{"formula": "Ti2PdCu2", "sg": "P4/nmm, tetragonal", "xc": "PBEsol", "ΔH_f [eV/atom]": -0.33}
{"formula": "AgCu8(0001) slab", "sg": "R-3, rhombohedral", "case": "film thickness 18.8 Å", "xc": "r²SCAN", "work function φ [eV]": 4.79}